Computed values

We ran RPBE on r2SCAN geometries on vacancy-assisted Zn migration in hexagonal Os in P6<sub>3</sub>/mmc (Os-site substitutional–vacancy pair, vacancy also on the Os site) (remark: not checked against measurements) and found that its migration energy in the (001) plane is 2.86 eV, its upper bound on the migration barrier for three-dimensional diffusion is 2.93 eV, its peak energy of the highest impurity–vacancy exchange step, measured from the most strongly bound impurity–vacancy pair is 0.89 eV and its binding energy of the solute–vacancy pair (positive values mean binding) is 0.41 eV. We ran RPBE//rev-vdW-DF2 on MoO<sub>2</sub>Cl<sub>2</sub>* → MoOCl<sub>2</sub>* + O* on Mo(321) precovered with 7.2 CH<sub>3</sub>/nm² (1.11 nm² surface supercell) (remark: the layer rearranges into a higher form than its reference, and a lower one may exist; the saddle has no imaginary mode on a rigid slab; the search may have missed a lower arrangement of the layer) and found that its activation barrier relative to the adsorbed reactant is 0.39 eV. We ran LDA on r2SCAN+rVV10 geometries on a free-standing (001) film of 6 cation layers cut from antipolar orthorhombic (Pbca) ZrO2 (indexed on a 10.1 × 5.3 × 5.1 Å cell, bare, doped with 1 Ti for Zr per 53 Å² cell, dopants in the second cation layer) (remark: not checked against measurements; includes a lasting rearrangement of the host) and found that its dopant formation energy with rutile TiO<sub>2</sub> as source and monoclinic ZrO<sub>2</sub> as sink is 0.356 eV per Ti and its ΔE<sub>vac</sub>(doped) − ΔE<sub>vac</sub>(undoped) with ΔE<sub>vac</sub> taken as dopant-side face minus far face is 0.66 eV. When a Zn<sub>Ti</sub> center in rutile (TiO<sub>2</sub>) (charge -1, spin 1/2, about Cs symmetry, nucleus: O with 3 Ti at 1.91 to 2.04 Å, 2.77 Å from the atom with the most spin, mean of 2 alike) is calculated with DD-PBE0 on HSE06 geometries (remark: this charge is never the stable one), the isotropic ¹⁷O hyperfine constant A<sub>iso</sub> is -2.89 MHz, the uniaxial hyperfine constant b of the oxygen-17 nucleus (A∥ = a + 2b) is -4.08 MHz, the C<sub>Q</sub>(¹⁷O) is 1.52 MHz and the spin density integrated over the atom's Voronoi cell is 0.022 electrons. We ran ωB97X-D3(BJ) on the TS of the protolysis Co(CH<sub>2</sub>CHCH<sub>2</sub>)(CO)<sub>3</sub>(g) + HN(CH<sub>3</sub>)<sub>2</sub>(g) → Co(N(CH<sub>3</sub>)<sub>2</sub>)(CO)<sub>3</sub>(g) + CH<sub>3</sub>CHCH<sub>2</sub>(g) (singlet pathway) and found that its magnitude of ν<sub>imag</sub> is 1376 cm⁻¹ and its overall charge on the first reactant's atoms by Hirshfeld (stockholder) partitioning is -0.05 e. We ran r2SCAN on r2SCAN+rVV10 geometries on a surface Ga atom (bonded to 3 O, and to O of the adsorbate; level with the adsorbate-free surface's top heavy atom) beside reacted AlMe2(OiPr) (split into C4H10AlO (on Ga and O) and CH3 (on Ga)) on β-Ga<sub>2</sub>O<sub>3</sub> (010) surface without adsorbates (θ = 0.73 nm⁻²) (remark: the surface is metastable, as it has a lower form; other products may be lower) and found that its atoms-in-molecules (AIM) charge on Ga in the ground state is 1.89 e and its final-state partial charge on Ga from Bader analysis, including the charge of the core hole is 2.26 e. When interstitial O at the threading edge (a-type) dislocation in SiC in P63mc (4H polytype, Burgers vector 1/3⟨11-20⟩, line along [0001], glide plane (1-100), lowest core structure found, one defect per 10.1 Å of line) is calculated with r2SCAN meta-GGA (remark: not checked against measurements), the (+2/+1) transition level above the bulk valence band maximum for the defect at the dislocation core is 0.77 eV, the (+1/0) transition level above the bulk valence band maximum for the defect at the dislocation core is 1.29 eV and the bulk defect level (0/-2) above E<sub>v</sub> is 2.01 eV. We ran PBEsol on r2SCAN geometries on one impact of a neutral 25 eV H atom on a-SiO<sub>2</sub> with an areal Si-CH<sub>3</sub> density of 4.1 per nm² (incident along the normal, on a line that passes 0.98 Å from H 1.2 Å above the top and 1.54 Å from H 1.4 Å above the top, slab at 0 K, at the moment of the greatest force on the projectile) (remark: not checked against measurements; one trajectory, not a mean; a learned potential made the glass) and found that its potential energy V (zero for the slab at rest with the projectile far away) is 10.37 eV.